Relaxed structures from a DFT study of interstitial H near the interface of pseudomorphic Si on Si0.75Ge0.25(001)

They can include metastable forms and reference structures, such as a clean host or a free molecule. Learned potentials proposed many of the starting structures, and made any amorphous part.

A periodic cell (Ge30HSi210, charge -1), relaxed in r2SCAN:
241
Lattice="12.287 0 0 0 12.287 0 0 0 32.6992" pbc="T T T"
Si 7.981 0.605 0.684
Si 11.664 1.87 0.69
Si 3.06 3.06 0.71
Si 6.736 4.326 0.689
Ge 10.433 5.525 0.712
Si 1.839 6.744 0.706
Si 5.514 7.998 0.706
Ge 9.199 9.219 0.712
Ge 0.628 10.403 0.689
Si 4.302 11.672 0.714
Si 2.42 4.893 2.049
Si 6.152 6.163 2.044
Ge 0.003 0.023 2.073
Si 3.684 1.224 2.068
Ge 7.368 2.464 2.071
Si 11.061 3.665 2.092
Si 9.829 7.375 2.108
Si 1.23 8.554 2.094
Si 4.892 9.826 2.075
Si 8.538 11.079 2.073
Si 1.87 0.612 3.443
Si 5.511 1.812 3.438
Si 0.597 4.312 3.435
Ge 4.278 5.546 3.417
Si 7.973 6.771 3.417
Si 3.056 9.214 3.439
Si 6.722 10.447 3.439
Si 9.238 3.057 3.454
Si 11.675 7.966 3.452
Ge 10.388 11.676 3.468
Si 6.131 0 4.808
Ge 1.207 2.453 4.835
Ge 4.902 3.657 4.845
Ge 8.598 4.921 4.821
Si 12.276 6.13 4.822
Si 3.631 7.384 4.811
Si 7.349 8.594 4.76
Si 11.053 9.8 4.787
Si 2.471 11.067 4.786
Si 9.798 1.253 4.859
Si 7.95 0.643 6.181
Si 11.628 1.841 6.228
Si 3.044 3.073 6.238
Si 6.756 4.288 6.22
Si 10.464 5.514 6.21
Si 1.822 6.742 6.179
Ge 5.515 7.954 6.165
Ge 9.205 9.164 6.161
Ge 0.599 10.465 6.168
Si 4.282 11.71 6.151
Si 3.666 1.218 7.548
Si 1.187 8.58 7.511
Ge 4.911 9.872 7.547
Si 12.27 0.023 7.589
Si 7.356 2.456 7.566
Si 11.045 3.683 7.587
Si 2.434 4.917 7.564
Si 6.12 6.103 7.569
Si 9.798 7.314 7.568
Ge 8.603 11.075 7.565
Si 1.835 0.63 8.925
Si 5.502 1.843 8.89
Si 9.197 3.057 8.938
Si 0.605 4.304 8.941
Si 4.284 5.487 8.916
Si 7.962 6.707 8.911
Ge 11.646 7.987 8.942
Ge 2.993 9.239 8.907
Si 6.759 10.446 8.943
Si 10.457 11.681 8.965
Ge 6.162 0.023 10.308
Si 9.809 1.223 10.299
Si 1.247 2.469 10.288
Si 4.874 3.644 10.275
Si 8.552 4.89 10.283
Si 0.007 6.131 10.316
Ge 3.642 7.343 10.295
Ge 7.377 8.575 10.307
Si 11.043 9.851 10.344
Si 2.388 11.088 10.301
Si 6.716 4.227 11.61
Si 8.014 0.633 11.711
Ge 11.683 1.811 11.668
Si 3.055 3.072 11.678
Ge 10.4 5.554 11.663
Si 1.813 6.733 11.711
Si 5.484 7.979 11.653
Si 9.214 9.249 11.707
Si 0.608 10.437 11.691
Ge 4.25 11.682 11.684
Si 5.806 6.002 12.809
Si 7.375 2.472 13.048
Si 1.286 8.613 13.03
Si 3.634 1.247 13.057
Ge 11.033 3.685 13.093
Si 2.418 4.89 13.054
Si 9.867 7.434 13.059
Ge 4.935 9.806 13.102
Si 8.616 11.08 13.072
Si 0.01 12.248 13.078
H 7.061 6.412 13.768
Si 1.844 0.577 14.426
Ge 5.514 1.843 14.432
Si 9.165 3.098 14.446
Si 0.619 4.286 14.433
Si 4.216 5.498 14.438
Ge 11.716 8.04 14.43
Si 10.456 11.669 14.431
Si 3.068 9.197 14.458
Si 6.808 10.461 14.458
Si 8.321 6.879 14.7
Ge 9.815 1.237 15.814
Ge 1.245 2.44 15.818
Si 4.924 3.715 15.82
Ge 0.03 6.129 15.832
Si 3.703 7.367 15.803
Si 11.059 9.872 15.83
Si 2.465 11.045 15.804
Si 6.149 12.269 15.824
Si 8.653 4.899 15.877
Si 7.41 8.667 15.87
Si 7.961 0.606 17.198
Si 11.675 1.847 17.212
Si 3.113 3.083 17.189
Si 6.764 4.32 17.173
Si 10.466 5.513 17.228
Si 1.897 6.763 17.199
Si 5.542 7.989 17.16
Si 9.246 9.248 17.209
Si 0.625 10.459 17.172
Si 4.302 11.663 17.163
Si 0.012 0.004 18.542
Si 3.707 1.226 18.524
Si 7.379 2.469 18.529
Si 2.484 4.915 18.544
Si 6.159 6.158 18.529
Si 9.845 7.381 18.541
Si 1.246 8.611 18.526
Si 4.923 9.828 18.521
Si 11.086 3.682 18.574
Si 8.614 11.078 18.567
Si 1.861 0.622 19.883
Si 5.543 1.847 19.884
Si 9.223 3.073 19.894
Si 0.645 4.302 19.904
Si 4.322 5.537 19.888
Si 8.001 6.769 19.889
Si 11.691 7.991 19.886
Si 3.085 9.222 19.882
Si 6.763 10.444 19.889
Si 10.461 11.686 19.905
Si 6.154 0.003 21.235
Si 9.844 1.237 21.247
Si 1.251 2.458 21.246
Si 4.929 3.689 21.238
Si 8.611 4.92 21.235
Si 0.016 6.149 21.24
Si 3.697 7.378 21.236
Si 7.38 8.604 21.24
Si 11.071 9.831 21.238
Si 2.472 11.065 21.236
Si 7.998 0.614 22.587
Si 11.688 1.851 22.593
Si 3.089 3.076 22.593
Si 6.771 4.302 22.588
Si 10.456 5.533 22.584
Si 1.856 6.764 22.59
Si 5.537 7.99 22.589
Si 9.226 9.217 22.586
Si 0.626 10.45 22.586
Si 4.312 11.679 22.588
Si 0.008 0.004 23.94
Si 3.697 1.232 23.942
Si 7.382 2.457 23.938
Si 11.068 3.693 23.942
Si 2.466 4.919 23.939
Si 6.151 6.145 23.938
Si 9.837 7.374 23.938
Si 1.237 8.607 23.939
Si 4.923 9.834 23.937
Si 8.61 11.059 23.941
Si 1.85 0.62 25.29
Si 5.539 1.844 25.29
Si 9.223 3.073 25.289
Si 0.622 4.308 25.291
Si 4.308 5.532 25.288
Si 7.994 6.758 25.288
Si 11.679 7.99 25.288
Si 3.079 9.221 25.287
Si 6.765 10.445 25.289
Si 10.451 11.677 25.291
Si 6.147 -0.001 26.639
Si 9.835 1.23 26.641
Si 1.233 2.462 26.64
Si 4.919 3.686 26.637
Si 8.603 4.912 26.638
Si 0.003 6.147 26.641
Si 3.69 7.375 26.635
Si 7.378 8.6 26.637
Si 11.063 9.831 26.639
Si 2.462 11.063 26.639
Si 7.987 0.615 27.989
Si 11.677 1.848 27.991
Si 3.077 3.076 27.989
Si 6.758 4.298 27.989
Si 10.444 5.527 27.987
Si 1.848 6.763 27.988
Si 5.533 7.985 27.984
Si 9.218 9.218 27.988
Si 0.619 10.447 27.987
Si 4.302 11.676 27.991
Si 0.004 0.002 29.338
Si 3.685 1.232 29.342
Si 7.366 2.454 29.342
Si 11.057 3.688 29.346
Si 2.459 4.919 29.337
Si 6.135 6.14 29.337
Si 9.823 7.369 29.335
Si 1.232 8.605 29.339
Si 4.917 9.826 29.332
Si 8.6 11.061 29.341
Si 1.843 0.615 30.692
Si 5.523 1.845 30.699
Si 9.207 3.069 30.691
Si 0.619 4.304 30.689
Si 4.294 5.531 30.697
Si 7.974 6.759 30.682
Si 11.669 7.982 30.676
Si 3.08 9.211 30.688
Si 6.752 10.446 30.686
Si 10.446 11.681 30.684
Si 9.827 1.228 32.046
Si 1.226 2.46 32.043
Si 8.568 4.91 32.026
Si 0.013 6.152 32.032
Si 7.337 8.593 32.03
Si 11.05 9.824 32.008
Si 2.49 11.061 32.03
Si 6.136 12.284 32.046
Si 4.897 3.687 32.053
Si 3.678 7.371 32.056

A periodic cell (Ge30HSi210, charge -1), relaxed in r2SCAN:
241
Lattice="12.287 0 0 0 12.287 0 0 0 32.6992" pbc="T T T"
Si 7.995 0.604 0.684
Si 11.676 1.873 0.692
Si 3.071 3.063 0.708
Si 6.747 4.327 0.687
Ge 10.444 5.528 0.713
Si 1.852 6.751 0.707
Si 5.526 8 0.704
Ge 9.21 9.221 0.713
Ge 0.639 10.408 0.69
Si 4.314 11.674 0.712
Si 2.439 4.901 2.045
Si 6.171 6.167 2.043
Ge 0.021 0.029 2.076
Si 3.702 1.229 2.066
Ge 7.389 2.466 2.067
Si 11.079 3.67 2.092
Si 9.848 7.379 2.109
Si 1.249 8.562 2.096
Si 4.911 9.832 2.075
Si 8.559 11.082 2.077
Si 1.892 0.62 3.443
Si 5.534 1.814 3.433
Si 0.62 4.323 3.43
Ge 4.299 5.551 3.414
Si 7.993 6.775 3.416
Si 3.078 9.224 3.443
Si 6.742 10.451 3.441
Si 9.257 3.061 3.453
Si 11.697 7.971 3.454
Ge 10.412 11.678 3.475
Si 6.155 0.006 4.806
Ge 1.238 2.469 4.828
Ge 4.935 3.66 4.835
Ge 8.624 4.926 4.822
Si 0.017 6.138 4.824
Si 3.659 7.391 4.807
Si 7.374 8.598 4.759
Si 11.085 9.804 4.798
Si 2.502 11.081 4.791
Si 9.822 1.26 4.861
Si 7.972 0.651 6.18
Si 11.66 1.858 6.215
Si 3.083 3.077 6.229
Si 6.782 4.295 6.22
Si 10.492 5.521 6.209
Si 1.856 6.747 6.179
Ge 5.542 7.96 6.164
Ge 9.231 9.17 6.161
Ge 0.64 10.469 6.176
Si 4.314 11.725 6.162
Si 1.237 8.581 7.522
Si 0.022 0.047 7.568
Si 3.705 1.242 7.567
Si 7.384 2.466 7.57
Si 11.076 3.689 7.581
Si 2.484 4.919 7.552
Si 6.151 6.111 7.574
Si 9.828 7.321 7.563
Ge 4.94 9.878 7.552
Ge 8.63 11.083 7.562
Si 1.864 0.642 8.925
Si 5.541 1.876 8.923
Si 9.225 3.064 8.935
Si 0.658 4.299 8.908
Si 4.319 5.497 8.929
Si 7.993 6.716 8.911
Ge 11.681 7.995 8.93
Ge 3.046 9.231 8.941
Si 6.785 10.454 8.945
Si 10.498 11.711 8.933
Ge 6.185 0.029 10.309
Si 9.832 1.228 10.298
Si 1.275 2.479 10.286
Si 4.922 3.681 10.317
Si 8.569 4.894 10.281
Si 0.077 6.126 10.272
Ge 3.711 7.336 10.34
Ge 7.393 8.579 10.307
Si 11.092 9.89 10.302
Si 2.415 11.095 10.303
Ge 10.482 5.517 11.587
Si 9.254 9.316 11.631
Si 8.034 0.636 11.71
Ge 11.706 1.818 11.666
Si 3.077 3.084 11.684
Si 6.759 4.295 11.682
Si 1.837 6.738 11.713
Si 5.565 7.951 11.723
Si 0.629 10.45 11.688
Ge 4.273 11.689 11.686
Si 10.129 7.513 12.789
Si 7.381 2.47 13.046
Si 1.299 8.622 13.03
Si 3.645 1.251 13.063
Ge 11.047 3.687 13.097
Si 2.437 4.901 13.062
Si 6.072 6.09 13.077
Ge 4.947 9.808 13.099
Si 8.62 11.077 13.072
Si 0.018 12.252 13.073
H 8.881 7.075 13.719
Si 1.846 0.579 14.427
Ge 5.52 1.842 14.441
Si 9.163 3.097 14.446
Si 0.632 4.29 14.431
Si 4.256 5.51 14.447
Ge 11.746 8.048 14.427
Si 10.457 11.668 14.423
Si 3.077 9.201 14.464
Si 6.803 10.459 14.458
Si 7.633 6.655 14.711
Ge 9.801 1.228 15.812
Ge 1.229 2.437 15.82
Si 4.903 3.703 15.827
Ge 0.004 6.119 15.829
Si 3.68 7.361 15.811
Si 11.037 9.865 15.822
Si 2.45 11.043 15.803
Si 6.132 12.26 15.827
Si 8.56 4.87 15.876
Si 7.324 8.64 15.87
Si 7.944 0.595 17.197
Si 11.654 1.844 17.208
Si 3.091 3.074 17.195
Si 6.724 4.279 17.209
Si 10.411 5.518 17.192
Si 1.863 6.764 17.2
Si 5.492 7.996 17.194
Si 9.21 9.211 17.177
Si 0.603 10.452 17.167
Si 4.281 11.66 17.17
Si 3.682 1.217 18.532
Si 11.038 3.685 18.544
Si 2.455 4.913 18.543
Si 6.128 6.147 18.536
Si 9.814 7.37 18.533
Si 1.216 8.609 18.528
Si 8.58 11.045 18.538
Si 12.273 12.281 18.537
Si 7.342 2.436 18.557
Si 4.875 9.832 18.552
Si 1.832 0.613 19.884
Si 5.508 1.826 19.907
Si 9.195 3.063 19.893
Si 0.602 4.303 19.885
Si 4.294 5.53 19.897
Si 7.97 6.758 19.888
Si 11.662 7.985 19.878
Si 3.043 9.224 19.902
Si 6.735 10.435 19.89
Si 10.427 11.665 19.884
Si 9.817 1.22 21.238
Si 1.216 2.457 21.234
Si 4.904 3.682 21.241
Si 8.586 4.912 21.236
Si 12.276 6.145 21.236
Si 3.67 7.374 21.241
Si 7.356 8.596 21.24
Si 11.044 9.825 21.236
Si 2.437 11.063 21.248
Si 6.127 12.272 21.246
Si 7.975 0.607 22.588
Si 11.662 1.841 22.586
Si 3.058 3.071 22.587
Si 6.748 4.297 22.589
Si 10.433 5.528 22.584
Si 1.83 6.759 22.59
Si 5.515 7.984 22.589
Si 9.202 9.213 22.587
Si 0.595 10.446 22.593
Si 4.286 11.667 22.595
Si 12.272 0.001 23.942
Si 3.675 1.228 23.939
Si 7.364 2.453 23.938
Si 11.049 3.685 23.935
Si 2.445 4.914 23.938
Si 6.133 6.141 23.939
Si 9.819 7.369 23.937
Si 1.217 8.601 23.939
Si 4.903 9.825 23.944
Si 8.592 11.055 23.942
Si 1.833 0.616 25.289
Si 5.52 1.841 25.287
Si 9.207 3.069 25.288
Si 0.604 4.301 25.288
Si 4.291 5.527 25.288
Si 7.978 6.755 25.288
Si 11.662 7.986 25.288
Si 3.061 9.214 25.29
Si 6.748 10.441 25.291
Si 10.433 11.674 25.293
Si 9.823 1.23 26.644
Si 1.222 2.46 26.64
Si 4.909 3.684 26.636
Si 8.593 4.91 26.638
Si 12.279 6.144 26.641
Si 3.678 7.371 26.636
Si 7.368 8.598 26.638
Si 11.052 9.83 26.64
Si 2.451 11.06 26.638
Si 6.136 12.285 26.638
Si 7.978 0.614 27.989
Si 11.67 1.846 27.993
Si 3.069 3.073 27.988
Si 6.75 4.297 27.989
Si 10.437 5.525 27.989
Si 1.839 6.759 27.988
Si 5.525 7.983 27.982
Si 9.211 9.216 27.99
Si 0.612 10.445 27.988
Si 4.294 11.674 27.99
Si 0.004 0.001 29.337
Si 3.685 1.232 29.342
Si 7.365 2.455 29.343
Si 11.056 3.688 29.347
Si 2.458 4.918 29.337
Si 6.134 6.141 29.336
Si 9.823 7.369 29.335
Si 1.231 8.604 29.338
Si 4.916 9.826 29.331
Si 8.599 11.061 29.341
Si 1.845 0.616 30.692
Si 5.525 1.845 30.7
Si 9.209 3.068 30.692
Si 0.621 4.305 30.69
Si 4.296 5.532 30.697
Si 7.976 6.759 30.682
Si 11.671 7.982 30.677
Si 3.082 9.212 30.687
Si 6.753 10.446 30.686
Si 10.448 11.68 30.684
Si 9.837 1.23 32.047
Si 1.234 2.462 32.044
Si 8.577 4.913 32.026
Si 0.022 6.155 32.035
Si 7.346 8.595 32.029
Si 11.058 9.827 32.01
Si 2.499 11.064 32.029
Si 6.147 12.285 32.045
Si 4.906 3.689 32.051
Si 3.688 7.375 32.053

A periodic cell (Ge30HSi210, charge -1), relaxed in r2SCAN:
241
Lattice="12.287 0 0 0 12.287 0 0 0 32.6992" pbc="T T T"
Si 7.994 0.596 0.687
Si 11.676 1.864 0.693
Si 3.071 3.052 0.71
Si 6.747 4.318 0.69
Ge 10.444 5.518 0.715
Si 1.849 6.736 0.705
Si 5.526 7.989 0.705
Ge 9.21 9.211 0.712
Ge 0.64 10.397 0.689
Si 4.317 11.662 0.71
Si 2.434 4.886 2.048
Si 6.168 6.156 2.046
Ge 0.021 0.016 2.074
Si 3.704 1.215 2.064
Ge 7.384 2.456 2.073
Si 11.076 3.659 2.094
Si 9.845 7.368 2.11
Si 1.244 8.546 2.092
Si 4.907 9.818 2.075
Si 8.558 11.07 2.077
Si 1.896 0.598 3.437
Si 5.527 1.801 3.441
Si 0.616 4.304 3.436
Ge 4.294 5.535 3.418
Si 7.991 6.762 3.419
Si 3.072 9.201 3.438
Si 6.74 10.435 3.439
Si 9.255 3.047 3.457
Si 11.694 7.957 3.456
Ge 10.412 11.662 3.474
Ge 1.241 2.441 4.823
Ge 4.922 3.646 4.844
Ge 8.62 4.912 4.824
Si 0.012 6.123 4.827
Si 3.652 7.372 4.811
Si 7.37 8.584 4.762
Si 11.081 9.787 4.802
Si 2.493 11.051 4.783
Si 6.151 12.274 4.805
Si 9.821 1.24 4.859
Si 4.302 11.691 6.143
Si 7.969 0.63 6.176
Si 11.669 1.821 6.208
Si 3.067 3.062 6.241
Si 6.778 4.275 6.219
Si 10.489 5.503 6.212
Si 1.848 6.732 6.187
Ge 5.537 7.941 6.164
Ge 9.226 9.154 6.165
Ge 0.635 10.447 6.184
Si 3.686 1.199 7.542
Si 1.229 8.563 7.537
Si 0.008 0.014 7.589
Si 7.381 2.443 7.564
Si 11.097 3.657 7.559
Si 2.462 4.909 7.576
Si 6.146 6.093 7.573
Si 9.82 7.304 7.57
Ge 4.931 9.857 7.551
Ge 8.62 11.066 7.571
Si 1.855 0.625 8.928
Si 5.525 1.822 8.886
Si 9.252 3.022 8.896
Si 0.63 4.294 8.942
Si 4.313 5.489 8.931
Si 7.982 6.698 8.914
Ge 11.669 7.976 8.946
Ge 3.041 9.217 8.948
Si 6.774 10.431 8.947
Si 10.482 11.668 8.963
Si 4.885 3.614 10.249
Si 8.638 4.853 10.215
Ge 6.177 0.008 10.306
Si 9.833 1.207 10.296
Si 1.275 2.467 10.293
Si 0.028 6.12 10.32
Ge 7.39 8.563 10.316
Si 11.062 9.839 10.344
Si 2.402 11.084 10.309
Ge 3.694 7.321 10.35
Si 6.873 3.954 11.407
Si 8.041 0.583 11.703
Ge 11.706 1.806 11.668
Si 3.075 3.095 11.691
Ge 10.419 5.546 11.668
Si 1.82 6.741 11.722
Si 5.522 8.024 11.723
Si 9.234 9.223 11.703
Si 0.615 10.438 11.697
Ge 4.25 11.718 11.688
H 6.459 5.198 12.389
Si 7.418 2.393 13.047
Si 1.244 8.609 13.049
Si 3.636 1.274 13.071
Ge 11.064 3.684 13.094
Si 2.465 4.923 13.068
Si 9.786 7.394 13.06
Ge 4.909 9.853 13.111
Si 8.62 11.041 13.073
Si 0.012 12.245 13.081
Si 6.03 6.452 13.352
Si 1.84 0.59 14.43
Ge 5.522 1.863 14.434
Si 9.177 3.112 14.442
Si 0.651 4.306 14.435
Ge 11.653 8.025 14.425
Si 10.45 11.664 14.428
Si 4.23 5.561 14.515
Si 8.009 6.828 14.511
Si 3.039 9.203 14.47
Si 6.793 10.469 14.466
Ge 9.804 1.241 15.807
Ge 1.238 2.449 15.822
Si 4.915 3.724 15.83
Si 8.584 4.937 15.811
Ge 0.011 6.137 15.837
Si 7.386 8.649 15.847
Si 11.044 9.87 15.832
Si 2.446 11.056 15.808
Si 6.141 12.281 15.824
Si 3.653 7.397 15.855
Si 7.951 0.617 17.198
Si 11.659 1.858 17.207
Si 3.099 3.092 17.197
Si 6.754 4.328 17.176
Si 10.413 5.528 17.19
Si 1.847 6.788 17.236
Si 5.527 8.009 17.171
Si 9.22 9.249 17.205
Si 0.606 10.466 17.177
Si 4.29 11.673 17.164
Si 12.28 0.013 18.54
Si 3.69 1.234 18.529
Si 7.362 2.477 18.53
Si 11.044 3.699 18.546
Si 2.459 4.925 18.55
Si 6.137 6.167 18.533
Si 9.824 7.387 18.535
Si 4.907 9.841 18.533
Si 1.209 8.631 18.552
Si 8.594 11.08 18.557
Si 1.842 0.628 19.881
Si 5.526 1.853 19.886
Si 9.203 3.08 19.891
Si 0.608 4.313 19.888
Si 4.302 5.544 19.891
Si 7.98 6.774 19.886
Si 11.659 8.002 19.894
Si 3.065 9.233 19.889
Si 6.747 10.454 19.891
Si 10.439 11.69 19.896
Si 6.141 0.011 21.239
Si 9.825 1.242 21.246
Si 1.224 2.468 21.237
Si 4.912 3.696 21.237
Si 8.594 4.927 21.236
Si 12.283 6.157 21.239
Si 3.68 7.386 21.237
Si 7.364 8.611 21.24
Si 11.045 9.841 21.245
Si 2.453 11.074 21.239
Si 7.984 0.62 22.592
Si 11.671 1.855 22.593
Si 3.068 3.082 22.587
Si 6.755 4.308 22.589
Si 10.44 5.538 22.587
Si 1.839 6.768 22.589
Si 5.523 7.995 22.589
Si 9.206 9.225 22.595
Si 0.609 10.454 22.589
Si 4.297 11.685 22.589
Si 12.283 0.008 23.94
Si 3.682 1.239 23.939
Si 7.37 2.464 23.94
Si 11.057 3.696 23.94
Si 2.454 4.923 23.938
Si 6.139 6.15 23.939
Si 9.826 7.378 23.939
Si 1.224 8.61 23.938
Si 4.911 9.839 23.939
Si 8.595 11.066 23.946
Si 1.84 0.622 25.288
Si 5.527 1.847 25.288
Si 9.214 3.075 25.289
Si 0.613 4.308 25.289
Si 4.298 5.533 25.288
Si 7.985 6.76 25.289
Si 11.67 7.991 25.288
Si 3.069 9.223 25.287
Si 6.753 10.448 25.292
Si 10.442 11.678 25.292
Si 6.139 0.003 26.641
Si 9.828 1.233 26.643
Si 1.228 2.464 26.641
Si 4.913 3.689 26.638
Si 8.597 4.914 26.64
Si 12.285 6.149 26.642
Si 3.684 7.377 26.635
Si 7.372 8.602 26.638
Si 11.058 9.833 26.64
Si 2.456 11.065 26.638
Si 7.984 0.614 27.99
Si 11.674 1.847 27.993
Si 3.074 3.074 27.99
Si 6.755 4.297 27.99
Si 10.441 5.526 27.989
Si 1.845 6.762 27.988
Si 5.529 7.984 27.984
Si 9.216 9.217 27.989
Si 0.617 10.446 27.989
Si 4.298 11.675 27.992
Si 0.006 0.001 29.338
Si 3.687 1.231 29.344
Si 7.368 2.453 29.343
Si 11.059 3.686 29.346
Si 2.461 4.917 29.337
Si 6.136 6.139 29.337
Si 9.825 7.367 29.335
Si 1.234 8.603 29.338
Si 4.918 9.825 29.332
Si 8.602 11.059 29.34
Si 1.847 0.611 30.693
Si 5.528 1.84 30.701
Si 9.212 3.064 30.693
Si 0.624 4.299 30.689
Si 4.299 5.527 30.697
Si 7.979 6.754 30.683
Si 11.674 7.977 30.677
Si 3.085 9.206 30.688
Si 6.757 10.441 30.686
Si 10.45 11.676 30.685
Si 9.837 1.224 32.049
Si 1.234 2.456 32.045
Si 8.577 4.907 32.028
Si 0.021 6.147 32.034
Si 7.346 8.588 32.03
Si 11.059 9.82 32.01
Si 2.5 11.057 32.029
Si 6.149 12.277 32.045
Si 4.906 3.682 32.053
Si 3.687 7.366 32.056
